DFT results

At the r2SCAN level, the (110) surface of PbCdGeAsP in P1, #1 shows a surface energy σ of 0.45 J m⁻².